According to one-shot HSE06 on r²SCAN+rVV10 orbitals and geometries, a free-standing (110) film of 8 cation layers cut from polar orthorhombic (Pca21) Hf0.5Zr0.5O2 (polar axis c, Hf and Zr in alternate planes, with 1 × (O replaced by NH) on each face per 37 Å² cell) (remark: not checked against measurements; sensitive to the arrangement of H; the k-mesh can miss a band edge) has an E_ea relative to the bulk conduction-band edge (mean of both sides) of 0.96 eV.
At the one-shot HSE06 on r²SCAN+rVV10 orbitals and geometries level, a free-standing (111) film of 8 cation layers cut from polar orthorhombic (Pca21) ZrO2 (polar axis c, with 4 H2O taken up on each face and 1 × (H⁺ taken off on the positive face and H⁺ added on the negative face) per 46 Å² cell) (remark: not checked against measurements; some molecules are loosely bound and turn easily; sensitive to the arrangement of H; the k-mesh can miss a band edge) shows a bulk-referenced electron affinity (positive polarization face) of 1.44 eV and a depth of the bulk conduction band minimum below the vacuum level of the negative polar face of 0.48 eV.